Calculated properties

Crystal & Space group & Method & Result \\
\hline
Dy$_{4}$N$_{2}$Te$_{3}$ & #14 & r²SCAN+rVV10 & electron occupation of the 5p subshell per tellurium atom 4.7; occupied Te 5p band centre relative to the VBM -2.00 eV \\
HoCoSn & #62 & DFT (r2SCAN) & Co–Sn nearest-neighbor distance 2.63 Å; Ho–Co nearest-neighbor distance 2.94 Å \\